First-principles data

A surface O atom (bonded to 2 Hf, and to Mo of the adsorbate; 0.3 Å below the adsorbate-free surface's top heavy atom) beside intact adsorbed MoF6 on clean (001) face of HfO2 in the monoclinic phase (adsorbate coverage of 0.95 per nm²) was studied in r2SCAN ΔSCF on r2SCAN+rVV10 geometries (remark: its lab check passed, but had no case like this; the surface is metastable, as it has a lower form; partly dissociated, with a bond stretched by over 18%; at best metastable, as a reacted form is lower; a bond of the surface opens; less sure, as electrons probably drifted into a level that the hole pulls down), where its core-level O 1s binding energy (from the vacuum level of the adsorbate-free surface, calibrated to one measured line) equals 537.37 eV, its core-level O 1s binding-energy shift (relative to the substrate's own line) equals 1.32 eV and its final-state (screening) part of the O 1s shift (relative to the substrate's own line) equals -0.14 eV.

Within PBEsol ΔSCF on r2SCAN+rVV10 geometries, a surface O atom (bonded to 2 Ga, and to B of the adsorbate; 0.2 Å above the adsorbate-free surface's top heavy atom) beside reacted BCl3 (split into BCl2 (on Ga and O) and Cl (on Ga)) on bare β-Ga2O3 (010) surface (adsorbate coverage of 0.73 per nm²) (remark: its lab check passed, but had no case like this; the surface is metastable, as it has a lower form; other products may be lower) is found to have a core-level O 1s binding energy (from the vacuum level of the adsorbate-free surface, calibrated to one measured line) of 538.28 eV and a core-level O 1s binding-energy shift (relative to the substrate's own line) of 1.86 eV.

Within r2SCAN ΔSCF, an O atom (bonded to 1 Si at 1.68 Å and 2 Hf at 2.06 to 2.17 Å; bonded to the added Si; 3.9 Å into the monoclinic HfO2(010) from the electrode's outer plane) at Si on Hf's site (3.2 Å into the monoclinic HfO2(010) from the electrode's outer plane) in a stack of Pt(111)/monoclinic HfO2(010)/Pt(111) stack (remark: atoms' shifts narrowly missed their lab check; one small model of the interface; atoms move off their sites; the oxide's binding energies are probably too high) is found to have a core-level O 1s binding energy (from the Fermi level, calibrated to one measured line) of 530.85 eV.

An O atom (in C4H12NO3Si; bonded to O and Si; accepting an H bond from O) of the adsorbed product of the step O-SiH2(NEt2)* + O3 → O-SiH(NEt2)(OOOH)* (earlier: SiH2(NEt2)2 binds at O-H and loses NEt2 as HNEt2) on α-cristobalite SiO2 (101) with silanol number αOH = 4.9 nm⁻² (single silanols) (adsorbate coverage of 0.61 per nm²) was studied in HSE06 ΔSCF on r2SCAN+rVV10 geometries (remark: its lab check passed, but had no case like this; the product may have lower forms; less sure, as electrons probably drifted into a level that the hole pulls down), where its core-level O 1s binding energy (from the vacuum level of the adsorbate-free surface, calibrated to one measured line) equals 538.96 eV and its core-level O 1s binding-energy shift (relative to the substrate's own line) equals 1.01 eV.

Within PBEsol ΔSCF on r2SCAN+rVV10 geometries, a surface O atom (bonded to 3 Zr, and to Mg of the adsorbate; 0.6 Å below the adsorbate-free surface's top heavy atom; one of 2 alike) beside intact adsorbed MgCp2 on bare monoclinic ZrO2(-111) (coverage 0.75 per nm²) (remark: its lab check passed, but had no case like this; partly dissociated, with a bond stretched by over 18%) is found to have a core-level O 1s binding energy (from the vacuum level of the adsorbate-free surface, calibrated to one measured line) of 535.02 eV and a core-level O 1s binding-energy shift (relative to the substrate's own line) of -0.31 eV.

Within r2SCAN ΔSCF on r2SCAN+rVV10 geometries, a surface O atom (bonded to 2 Y, and to Si of the adsorbate; 0.2 Å above the adsorbate-free surface's top heavy atom) beside the adsorbed product of the step O-H* + SiH3(NiPr2) → O-SiH3* + HNiPr2 on hydroxylated bixbyite Y2O3(111) surface with 3.1 bridging OH groups per nm² (adsorbate coverage of 0.52 per nm²) (remark: its lab check passed, but had no case like this; the product may have lower forms) is found to have a core-level O 1s binding energy (from the vacuum level of the adsorbate-free surface, calibrated to one measured line) of 534.88 eV, a core-level O 1s binding-energy shift (relative to the substrate's own line) of 1.98 eV, an initial-state part of the O 1s shift (relative to the substrate's own line) of 1.09 eV and a final-state (screening) part of the O 1s shift (relative to the substrate's own line) of 0.89 eV.

A surface O atom (bonded to H and La, and to Al of the adsorbate; donating an H bond to O; 0.4 Å above the adsorbate-free surface's top heavy atom) beside the adsorbed product of the step O-H* + O-AlEt2* → (O)2AlEt* + C2H6 (earlier: AlEt3 monomer binds at O-H and loses Et as C2H6) on hydroxylated hexagonal La2O3(0001) with a surface OH concentration of 10.0 × 10¹⁴ cm⁻² (adsorbate coverage of 0.83 per nm²) was studied in HSE06 ΔSCF on r2SCAN+rVV10 geometries (remark: its lab check passed, but had no case like this; one of several forms of this termination; the surface is metastable, as it has a lower form; the product may have lower forms; a little less sure, as it converged slowly), where its core-level O 1s binding energy (from the vacuum level of the adsorbate-free surface, calibrated to one measured line) equals 534.65 eV.

A surface O atom (bonded to 2 Al, and to Al of the adsorbate; level with the adsorbate-free surface's top heavy atom; one of 2 alike) beside the adsorbed product of the step O-H* + O-AlEt2* → (O)2AlEt* + C2H6 (earlier: AlEt3 monomer binds at O-H and loses Et as C2H6) on hydroxylated (0001) surface of α-Al2O3 with a bridging OH density of 15.3 nm⁻² (adsorbate coverage of 0.73 per nm²) was studied in r2SCAN ΔSCF on r2SCAN+rVV10 geometries (remark: its lab check passed, but had no case like this; the product may have lower forms), where its core-level O 1s binding energy (from the vacuum level of the adsorbate-free surface, calibrated to one measured line) equals 534.07 eV, its core-level O 1s binding-energy shift (relative to the substrate's own line) equals -0.17 eV, its initial-state part of the O 1s shift (relative to the substrate's own line) equals -0.59 eV and its final-state (screening) part of the O 1s shift (relative to the substrate's own line) equals 0.42 eV.

Within r2SCAN ΔSCF on r2SCAN+rVV10 geometries, an O atom (in CO; bonded to C, and to 2 Ta of the surface) of reacted W(CO)6 (split into C5O5W (on Ta) and CO (on Ta)) on bare Ta(110) surface (adsorbate coverage of 0.81 per nm²) (remark: its lab check passed, but had no case like this; other products may be lower) is found to have a core-level O 1s binding energy (from the Fermi level, calibrated to one measured line) of 531.67 eV.

An O atom (in OH; bonded to H, and to 4 Cu of the surface; one of 2 alike) of reacted H2O2 (split into 2 × OH (on Cu)) on bare Cu(100) surface (adsorbate coverage of 0.99 per nm²) was studied in PBEsol ΔSCF on r2SCAN+rVV10 geometries (remark: other products may be lower), where its core-level O 1s binding energy (from the Fermi level, calibrated to one measured line) equals 531.51 eV.

An O atom (in C3H7O; bonded to C, and to Ti of the surface) of the adsorbed product of the step Ti(OiPr)4 → Ti(OiPr)3* + OiPr* on pristine TiN(100) (adsorbate coverage of 0.86 per nm²) was studied in RPBE ΔSCF on r2SCAN+rVV10 geometries (remark: its lab check passed, but had no case like this; not fully relaxed in its magnetic state; the product may have lower forms; the hole is probably overscreened in this small cell), where its core-level O 1s binding energy (from the Fermi level, calibrated to one measured line) equals 531.20 eV.

An O atom (in ClMoO2; bonded to Mo; one of 2 alike) of reacted MoO2Cl2 (split into ClHMoO3 (with OH from the slab, with no bond to the surface) and Cl (on Zn)) on wurtzite ZnO(10-10) hydroxylated to 3.0 terminal and 3.0 bridging OH plus 3.0 adsorbed H2O per nm² (adsorbate coverage of 0.75 per nm²) was studied in PBEsol ΔSCF on r2SCAN+rVV10 geometries (remark: its lab check passed, but had no case like this; other products may be lower; less sure, as electrons probably drifted into a level that the hole pulls down), where its core-level O 1s binding energy (from the vacuum level of the adsorbate-free surface, calibrated to one measured line) equals 536.09 eV and its core-level O 1s binding-energy shift (relative to the substrate's own line) equals 1.04 eV.

A surface O atom (bonded to H and 2 Ti; donating an H bond to N; level with the adsorbate-free surface's top heavy atom) beside the adsorbed product of the step NH3 → NH2* + H* (NH3 dissociates at a bond to H) on bare (110) surface of rutile TiO2 (adsorbate coverage of 0.87 per nm²) was studied in r2SCAN ΔSCF on r2SCAN+rVV10 geometries (remark: the product may have lower forms), where its core-level O 1s binding energy (from the vacuum level of the adsorbate-free surface, calibrated to one measured line) equals 536.90 eV, its core-level O 1s binding-energy shift (relative to the substrate's own line) equals 0.84 eV, its initial-state part of the O 1s shift (relative to the substrate's own line) equals -0.16 eV and its final-state (screening) part of the O 1s shift (relative to the substrate's own line) equals 1.00 eV.

Within PBEsol ΔSCF on r2SCAN+rVV10 geometries, a surface O atom (bonded to 2 H and Ta; donating an H bond to Cl; 2.0 Å below the adsorbate-free surface's top heavy atom) beside reacted HCl (split into Cl (on Ta) and H (on O)) on amorphous Ta2O5 with 4.7 OH groups/nm² (adsorbate coverage of 0.79 per nm²) (remark: its lab check passed, but had no case like this; one small patch, and a learned potential made the glass; the surface is metastable, as it has a lower form; other products may be lower) is found to have a core-level O 1s binding energy (from the vacuum level of the adsorbate-free surface, calibrated to one measured line) of 538.64 eV and a core-level O 1s binding-energy shift (relative to the substrate's own line) of 3.30 eV.

An O atom (bonded to 1 Al at 1.78 Å, 2 Mo at 2.02 to 2.15 Å and 1 La at 2.35 Å; bonded to the added La; 1.4 Å outside the electrode's outer plane) at La on Mo's site (0.6 Å outside the electrode's outer plane) in a stack of Mo(110)/a-Al2O3/Mo(110) MIM structure with 6.2 added oxygen atoms per nm² was studied in PBEsol ΔSCF on r2SCAN geometries (remark: atoms' shifts narrowly missed their lab check; one small model of the interface; the stack has a lower, rebuilt form; the oxide's binding energies are probably too high), where its core-level O 1s binding energy (from the Fermi level, calibrated to one measured line) equals 530.99 eV.

The mean line of the regular O atoms inside the amorphous HfO2 in a stack of HfO2/SiO2 bilayer on (001)-oriented Si0.5Ge0.5 epitaxially strained to the Si lattice was studied in HSE06 ΔSCF (remark: one small model of the interface; the alloy is an ordered stand-in; includes this model's interface dipole), where its core-level O 1s binding energy (from the valence band maximum of Si0.5Ge0.5, calibrated to one measured line) equals 531.11 eV.

Within r2SCAN ΔSCF on r2SCAN+rVV10 geometries, an O atom (bonded to H and C, and to Ta of the surface) of intact adsorbed CF3COOH on adsorbate-free cubic-phase TaN(100) with structural distortion (adsorbate coverage of 0.65 per nm²) (remark: its lab check passed, but had no case like this; the thin slab distorts; the surface is metastable, as it has a lower form; the slab is probably too thin, so it may be 0.4 eV off) is found to have a core-level O 1s binding energy (from the Fermi level, calibrated to one measured line) of 533.35 eV.

Within PBEsol ΔSCF on r2SCAN+rVV10 geometries, an O atom (bonded to Si of the surface; accepting an H bond from N) of reacted O3 (split into OH (with H from the slab, on Si), O (on Si) and O (on N)) on β-Si3N4(0001) with 6.0 Si-H and 6.0 NH per nm² (adsorbate coverage of 0.67 per nm²) (remark: its lab check passed, but had no case like this; other products may be lower; less sure, as electrons probably drifted into a level that the hole pulls down) is found to have a core-level O 1s binding energy (from the vacuum level of the adsorbate-free surface, calibrated to one measured line) of 533.51 eV.

An O atom (bonded to C and Hf, and to Mo of the surface; one of 3 alike) of intact adsorbed Hf(OtBu)4 on bare Mo(110) surface (adsorbate coverage of 0.65 per nm²) was studied in r2SCAN ΔSCF on r2SCAN+rVV10 geometries (remark: its lab check passed, but had no case like this), where its core-level O 1s binding energy (from the Fermi level, calibrated to one measured line) equals 531.28 eV.

Within PBEsol ΔSCF on r2SCAN+rVV10 geometries, an O atom (bonded to C; O-C 1.14 Å) of intact adsorbed Mo(CO)6 on pristine (001) facet of C54-type TiSi2 (adsorbate coverage of 0.64 per nm²) (remark: its lab check passed, but had no case like this; the thin slab distorts; the surface is metastable, as it has a lower form; at best metastable, as a reacted form is lower) is found to have a core-level O 1s binding energy (from the Fermi level, calibrated to one measured line) of 532.90 eV.

Within PBEsol ΔSCF on r2SCAN+rVV10 geometries, an O atom (bonded to N, and to Al of the surface) of intact adsorbed N2O on bare Al(111) surface (adsorbate coverage of 0.91 per nm²) (remark: its lab check passed, but had no case like this; at best metastable, as a reacted form is lower) is found to have a core-level O 1s binding energy (from the Fermi level, calibrated to one measured line) of 531.31 eV.

A surface O atom (bonded to H and 3 Cu; 0.2 Å below the adsorbate-free surface's top heavy atom) beside intact adsorbed HCOOH on bare Cu2O(111) (coverage 0.81 per nm²) was studied in HSE06 ΔSCF on r2SCAN+rVV10 geometries (remark: its lab check passed, but had no case like this; another termination may be more stable; the surface is metastable, as it has a lower form; partly dissociated, with a bond stretched by over 18%; includes a rearrangement of the slab), where its core-level O 1s binding energy (from the vacuum level of the adsorbate-free surface, calibrated to one measured line) equals 536.05 eV and its core-level O 1s binding-energy shift (relative to the substrate's own line) equals 0.38 eV.

Within r2SCAN ΔSCF on r2SCAN+rVV10 geometries, an O atom (bonded to C and Hf) of intact adsorbed Hf(OiPr)4 on bare Ru(0001) surface (adsorbate coverage of 0.63 per nm²) (remark: its lab check passed, but had no case like this) is found to have a core-level O 1s binding energy (from the Fermi level, calibrated to one measured line) of 530.92 eV.